Simulation summary

| formula | symmetry | case | expt. | method | result |
|---|---|---|---|---|---|
| Co3PtSi4 | R3 | -1% uniaxial strain along [0001] | - | DFT-PBE | avg. transverse strain εT 0.328 % |
| ordered Mg0.5Zn0.5S | Cm, no. 8 | - | - | DFT-r2SCAN | unit cell dimension a 6.778 Å; unit-cell edge length b 11.74 Å; lattice parameter c 6.351 Å; mass density 3.033 g/cm³; average nearest-neighbor distance ⟨dNN⟩ 2.363 Å; β (conventional cell) 90.00 degrees |
| CdIn2Se4 | I-42m | - | CdIn2Se4 (tetragonal pseudocubic, P-42m): density = 5.54 g/cm³ | DFT-PBE | unit cell dimension a 5.876 Å; lattice parameter c 12.12 Å; mass density 5.222 g/cm³; average nearest-neighbor distance ⟨dNN⟩ 2.645 Å; minimum In–neighbor distance d_min 2.638 Å |
| GaCu6Si | Pmm2, no. 25 | - | - | PET-OMAD-S (machine-learned potential) | mean atomic volume 11.8 Å3/atom |
| Sn3Ag | P-6m2, no. 187 | - | - | MACE-MPA-0 (machine-learned potential) | mean atomic volume 25.3 Å3/atom |
| Ag2Na3Cl5 | C2/m, no. 12 | uniaxially strained by +1.5% along [001], zero transverse strain | - | DFT-PBE | strain energy Es 0.235 meV per atom; σ (uniaxial, tension positive) 0.643 GPa |
| SnTi2CdO6 | R3, no. 146 | - | - | DFT (LDA) | harmonic mean of the directional hole effective masses 2.736 m₀ |
| TaAlSr2O6 | P4/mmm, no. 123 | -0.5% uniaxial deformation along [100] | - | DFT-PBEsol | mean atomic volume 11.9 Å3/atom |